| crystal | symmetry | functional | result |
|---|---|---|---|
| NaFe4Sb12 | Cm | DFT (r2SCAN) | G 30 GPa; E 74 GPa |
| α-As2Cu3O8 | P21/c | PBE0 | maximum on-site magnetic moment 0.78 μB; saturation magnetisation μ_0M_s 0.00 T; energetic preference for ferromagnetism over the lowest-lying alternative ordering -6 meV per magnetic atom |
| SrScO2 | P21/m | r²SCAN+rVV10 | density 3.45 g cm⁻³; energy relative to the most stable decomposition products 77 meV per atom; E_coh 6.14 eV per atom; density of states at the Fermi level 0.17 per eV per atom |
| Al4Ge3 (aluminum germanide) | Imm2 | the RPA on formation and cohesion (on r²SCAN's orbitals) | formation energy E_f at the RPA level 0.03 eV per atom; RPA cohesive energy 3.47 eV per atom |